At the r2SCAN+rVV10 level, the reaction O-H* + HfCl4 → O-HfCl3* + HCl at a full inhibitor layer of benzotriazole (bound by benzotriazole + OH* → C6H4N3* + H2O; 2.1 per nm²), less one molecule per cell, on amorphous SiO2 with 4.1 OH per nm² (1.45 nm² cell) (remark: one patch of a glass that a learned potential made; the reference layer relaxed to a lower form; the slab has a lower form) shows a reacting H–Cl bond distance at the saddle point of 1.38 Å, a reacting Hf–O bond distance at the saddle point of 2.04 Å, a reacting O–H bond distance at the saddle point of 1.49 Å and a reacting Hf–Cl bond distance at the saddle point of 2.79 Å. At the r2SCAN+rVV10 level, the reaction [C4H10Si]H* + MoCl5 → [C4H10Si]MoCl4* + HCl at a full inhibitor layer of butylsilane (bound by SiH3(nBu) + H* → SiC4H11* + H2; 2.7 per nm²), less one molecule per cell, on amorphous Al2O3 with 7.2 OH per nm² (1.11 nm² cell) (remark: one patch of a glass that a learned potential made; the slab has a lower form) shows a reacting H–Cl bond distance at the saddle point of 1.37 Å, a reacting Mo–Si bond distance at the saddle point of 2.65 Å, a reacting Si–H bond distance at the saddle point of 2.02 Å and a reacting Mo–Cl bond distance at the saddle point of 3.14 Å.